Simulation summary

bcc iron, +2.4% uniaxial strain along [001]
functional: DFT (PBEsol)
remark: doubtful
σ (uniaxial, tension positive): 4.808 GPa

corundum-type indium(III) oxide [R-3c], +2.25% uniaxial strain along [11-20], other dimensions held
functional: DFT (PBEsol)
σ (uniaxial, tension positive): 6.044 GPa

tetragonal Tl-2201, -1.5% uniaxial strain along [001], other dimensions held
functional: DFT (PBEsol)
remark: doubtful
σ (uniaxial, tension positive): -2.075 GPa

γ-CuBr [F-43m], +2% uniaxial strain along [111], other dimensions held
functional: DFT (PBEsol)
remark: doubtful
σ (uniaxial, tension positive): 1.651 GPa

rocksalt tin antimonide [Fm-3m], -1% uniaxial strain along [111]
functional: DFT (PBE)
remark: doubtful
σ (uniaxial, tension positive): -0.489 GPa

Ge2BiGaTe5 [P3m1], +1% uniaxial strain along [1-100]
functional: rev-vdW-DF2
σ (uniaxial, tension positive): 0.101 GPa

La4AgHgCu2Sb8 [I-42m], -2% uniaxial strain along [001]
functional: DFT (PBE)
σ (uniaxial, tension positive): -1.209 GPa

CaZn2Cu3 [Cmmm], +3% uniaxial strain along [100]
functional: DFT (PBEsol)
σ (uniaxial, tension positive): 2.519 GPa

Cu4OS [P-43m], +2% uniaxial strain along [111], other dimensions held
functional: DFT (PBE)
remark: doubtful
σ (uniaxial, tension positive): 1.555 GPa

NaZnP [P4/nmm], +1.5% uniaxial strain along [001]
functional: DFT (PBE)
σ (uniaxial, tension positive): 0.850 GPa

Sn2GeTe3 [P-3m1], +1% uniaxial strain along [0001]
functional: DFT (PBEsol)
σ (uniaxial, tension positive): 0.489 GPa

MgHf2O5 [Cmcm], +2.25% uniaxial strain along [001], other dimensions held
functional: DFT (PBEsol)
σ (uniaxial, tension positive): 5.441 GPa